Simulation summary

## zirconium diselenide in R-3m
r²SCAN+D3(BJ) results
theoretical density: 5.262 g/cm3
average distance from each atom to its closest neighbor: 2.690 Å
length of lattice vector a: 3.789 Å
cell parameter along the c axis: 18.98 Å
average distance from the Zr site to its 6 nearest neighbors: 2.690 Å
experimental value: ZrSe2 (hexagonal, P-3m1): density = 5.48 g/cm³

## orpiment (arsenic trisulfide) in P21/c, -1% biaxial strain in the (010) plane
PET-OMat-S+D3(BJ) (machine-learned potential) results
strain energy: 1.322 meV atom⁻¹
mean in-plane stress (negative in compression): -0.963 GPa

## Fe3PtNi4 in Pmmm
DFT-PBEsol results
magnetic moment: 1.37 μB/atom

## SrPbTeO6 in P312
MACE-MPA-0 (machine-learned potential) results
incompressibility: 79 GPa

## Co2BO3F in R-3c
DFT-HSE06 results
remark: not the ground state
elastic stiffness c44: 5.60 GPa
max. atomic spin moment m_s: 2.628 Bohr magnetons
ν (Hill average): 0.408

## CuZrP2 in P4/nmm
DFT-PBEsol results
volume per atom: 14.6 Å³ per atom

## Mn2Fe3Al4 in P-3m1
MACE-MPA-0 (machine-learned potential) results
remark: without LO-TO splitting
highest optical phonon frequency at Γ: 318 cm-1

## CdSr2MoO5 in Immm
vdW-DF2 results
volume per atom: 17.2 Å³ per atom

## Na2HgSnSSe3 in Cm
DFT-r2SCAN results
remark: doubtful
harmonic mean of the directional hole effective masses: 1.068 m_0

## Fe6NiPtN2 in I4/mmm
DFT-PBEsol results
volume per atom: 10.7 Å³ per atom

## Al2GeS in I-42d, at 6 GPa
DFT-HSE06 results
conduction-band effective mass: 0.29 m_0

## D019 Fe3Ge in P63/mmc, +1.2% uniaxial strain along [0001]
r²SCAN-L results
calculated energy band gap: 0.00 eV